Compound & Symmetry & System & Theory & Remark & Result \\
\hline
CdPd5Zn2 & I4/mmm & on the lattice of CdAg5Zn2 & DFT (PBEsol) & doubtful & electronic DOS in a window of about ±0.2 eV centered on the Fermi energy 0.385 states/eV per atom \\
WMo₂SiN₂ & P4mm, #99 & - & r2SCAN meta-GGA & - & calculated band gap 0.00 eV \\
Y₄SnTe₄ & C2/m, #12 & - & HSE06 hybrid DFT & - & calculated band gap 0.00 eV \\
C₁₄H₁₂N₂Se₄ & P-1, #2 & at 2 GPa & HSE06+D3 & - & calculated band gap 1.12 eV \\
TaTi₂S₂Se₄ & Cm, #8 & -0.5% (001) biaxial strain & HSEsol & - & calculated band gap 0.00 eV \\
ScHfMn₄ & P4/mmm, #123 & - & DFT (PBEsol) & - & E_form 0.00 eV atom⁻¹ \\
Nb2Co7 & C2/m & -0.8% biaxial strain in the (100) plane & PBEsol+DMFT & - & largest local d moment surviving at long times in the paramagnet 0.394 μ_B; largest unscreened (instantaneous) d-shell local moment 1.747 μ_B; m*/m_band 1.579 \\
AsNO & Cc, #9 & - & mTASK & - & calculated lowest direct bandgap 4.943 eV \\
PbMn₂F₆ & P-31m, #162 & - & PET-OMat-S (machine-learned potential) & - & B_0 59 GPa \\
ordered Cd₀.₅Mg₀.₅S₀.₂₅Se₀.₇₅ & P3m1, #156 & - & DFT (PBEsol) & - & direction-averaged hole mass m_h (harmonic mean) 0.385 m_0; G_Hill 15.27 GPa; Young's modulus (Voigt–Reuss–Hill average) 41.74 GPa; stiffness matrix element C11 74.12 GPa; stiffness matrix element C12 44.87 GPa \\
D022 VPt₃ & - & +1.5% (100) biaxial strain, out-of-plane dimension fixed & MACE-MPA-0 (machine-learned potential) & - & strain energy 11.32 meV atom⁻¹; average in-plane normal stress (+ tensile, − compressive) 7.693 GPa \\
CaNi₂O₄ & P2/c, #13 & - & r2SCAN meta-GGA & - & total magnetic moment per atom 0.29 μ_B/atom \\
ordered Zr₄CuAs₀.₅P₀.₅ & P4/m, #83 & at 5 GPa & r2SCAN meta-GGA & - & atomic volume 18.5 A^3/atom \\
MnPt₂Pd₈ & C2/m, #12 & alternating spin-up and spin-down (001) planes & r2SCAN meta-GGA & - & total magnetic moment per atom 0.00 μ_B/atom \\
Fe14AlGa & Cmmm & - & r2SCAN meta-GGA & - & atomic volume 11.9 A^3/atom \\
In2Al4N5As & P3m1 & - & PET-OMat-S (machine-learned potential) & - & E_form -0.63 eV atom⁻¹ \\
YAgCuPb & F-43m & - & HSE06 hybrid DFT & - & electronic DOS in a window of about ±0.2 eV centered on the Fermi energy 0.247 states/eV per atom; ⟨v_F⟩ 10.54 10⁵ m/s \\
BaCaMg4As4 & Cmme & - & HSE06 hybrid DFT & - & E_form -0.97 eV atom⁻¹ \\
W₂Ru₅Ni & Amm2, #38 & -1% (001) biaxial strain & PET-MAD-S 1.6 (machine-learned potential) & - & atomic volume 13.5 A^3/atom \\
IrCu & Pm-3m & - & optB88-vdW & - & total magnetic moment per atom 0.32 μ_B/atom \\
ordered Ge₀.₅Si₀.₅O₂ & P-42₁m, #113 & +0.8% (100) biaxial strain & MACE-MPA-0 (machine-learned potential) & - & atomic volume 8.9 A^3/atom \\
PtNO₂F₆ & Cmmm, #65 & [010] axis strained uniaxially by -1.6% & rev-vdW-DF2 & - & atomic volume 12.8 A^3/atom \\
Mo₂GaC & R-3m, #166 & - & r2SCAN meta-GGA & - & E_form -0.06 eV atom⁻¹ \\
VReSe₄ & Cm, #8 & at 4 GPa & rVV10 & - & atomic volume 19.5 A^3/atom \\